DFT results

PBEsol run on rock salt GaN with Ca on 12.5% of the cation sites and Ti on 12.5% of the cation sites, stress-free, one quasi-random Ga36Ca6Ti6N48 cell (remark: not checked against measurements) finished: unit-cell parameter a = 4.408 Å
LDA run on 8-formula-unit perovskite SrTiO₃ cell containing 1 Ti in place of Sr and 1 vacant Sr site, most stable of the arrangements considered, mechanically free, symmetry Pm, pseudocubic a, b, c from shortest to longest (remark: not checked against measurements; functionals give different space groups) finished: cell parameter a = 3.810 Å, b-axis length = 3.821 Å, c lattice parameter = 3.907 Å, volume per f.u. = 56.85 Å³, mean bridging-anion bond angle between neighbouring octahedra = 162.1 deg, largest departure of a unit-cell angle from 90° = 1.2 deg
PBEsol run on polar orthorhombic (Pca21) ZrO2 with Ba on 3.12% of the cation sites and compensating vacancies on 1.56% of the O sites, (001) film at -3% biaxial strain, one quasi-random Zr31BaO63 cell (remark: not checked against measurements) finished: unit-cell parameter a = 5.118 Å, b-axis lattice constant = 4.901 Å, c-axis lattice constant = 5.207 Å
PBEsol run on 8-formula-unit perovskite SrHfO₃ cell containing 2 N in place of O and 1 vacant O site, most stable configuration found, fully relaxed, P1 symmetry, pseudocubic a ≤ b ≤ c (remark: not checked against measurements) finished: cell parameter a = 4.064 Å, b-axis length = 4.080 Å, c lattice parameter = 4.099 Å, volume per f.u. = 67.96 Å³, mean bridging-anion bond angle between neighbouring octahedra = 157.6 deg, largest departure of a unit-cell angle from 90° = 0.3 deg
r²SCAN run on Ca/Zr co-substituted wurtzite AlN with cation-site fractions of 8.33% Ca and 8.33% Zr, (0001) growth plane, +2% biaxial strain, disorder represented by a single quasi-random Al₄₀Ca₄Zr₄N₄₈ supercell (remark: not checked against measurements) finished: unit-cell parameter a = 3.275 Å, c-axis lattice constant = 4.973 Å
r2SCAN+rVV10 run on Li/Ga co-substituted wurtzite ZnO with cation-site fractions of 25% Li and 25% Ga, stress-free, Zn₂₄Li₁₂Ga₁₂O₄₈ SQS supercell, one configuration (remark: not checked against measurements) finished: unit-cell parameter a = 3.186 Å, c-axis lattice constant = 5.098 Å
HSE06 run on polar orthorhombic (Pca21) HfO2 with Ce on 6.25% of the cation sites, stress-free, one quasi-random Hf30Ce2O64 cell (remark: not checked against measurements) finished: unit-cell parameter a = 5.265 Å, b-axis lattice constant = 5.060 Å, c-axis lattice constant = 5.088 Å
PBEsol run on CaAu [Cmcm], axes a < c < b finished: a-axis lattice constant = 3.930 Å, cell length b = 10.932 Å, c lattice constant = 4.557 Å
r²SCAN run on Nb₅B₆ [Cmmm, No. 65], lattice constants a < c < b finished: a-axis lattice constant = 3.154 Å, cell length b = 22.802 Å, c lattice constant = 3.305 Å
PBEsol run on Ruddlesden-Popper Ca4Sn3O10, stress-free, space group P21/c, the ideal Ruddlesden-Popper cell's axes a ≤ b (remark: the Ruddlesden-Popper cell can't hold tilts that may lower it) finished: cell parameter a = 3.979 Å, b-axis length = 3.979 Å, c lattice parameter = 27.593 Å, volume per f.u. = 218.25 Å³
PBEsol run on Ruddlesden–Popper (RP) compound Ca₂HfO₄, stress-free, space group Pbca, the ideal Ruddlesden-Popper cell's axes a ≤ b finished: cell parameter a = 4.019 Å, b-axis length = 4.019 Å, c lattice parameter = 11.767 Å, volume per f.u. = 95.00 Å³
r²SCAN run on layered hexagonal phase of AlN with an indium cation fraction of 8.33%, constrained to stay flat, Al₄₄In₄N₄₈ SQS supercell, one configuration, coherent with wurtzite (0001) at -1% biaxial strain (remark: not checked against measurements) finished: unit-cell parameter a = 3.111 Å, c-axis lattice constant = 4.616 Å
PBEsol run on rutile TiO₂ supercell (8 formula units) with 1 Sr and 2 Ta substituting for Ti atoms, lowest-energy configuration in the search, zero-stress geometry, symmetry Cm, a ≤ b along the parent rutile axes (remark: not checked against measurements) finished: cell parameter a = 4.959 Å, b-axis length = 4.959 Å, c lattice parameter = 3.053 Å, volume per f.u. = 37.16 Å³, largest departure of a unit-cell angle from 90° = 8.1 deg
PBEsol run on YAu₂Si₂ [I4/mmm, No. 139] finished: a-axis lattice constant = 4.2155 Å, c lattice constant = 10.1318 Å [measured: a = 4.23, c = 10.18 Å (ThCr2Si2 type, X-ray powder diffraction)]
r2SCAN+rVV10 run on wurtzite GaN with Ca on 16.7% of the cation sites and Nb on 8.33% of the cation sites, stress-free, one quasi-random Ga36Ca8Nb4N48 cell (remark: not checked against measurements) finished: unit-cell parameter a = 3.302 Å, c-axis lattice constant = 5.275 Å
LDA run on rutile TiO₂ supercell (8 formula units) with 1 Ba and 2 Ta substituting for Ti atoms, lowest-energy configuration in the search, zero-stress geometry, symmetry Cm, a ≤ b along the parent rutile axes (remark: not checked against measurements; the rutile cell is probably only metastable; the rutile cell is partly reconstructed) finished: cell parameter a = 5.175 Å, b-axis length = 5.175 Å, c lattice parameter = 3.053 Å, volume per f.u. = 39.57 Å³, largest departure of a unit-cell angle from 90° = 14.2 deg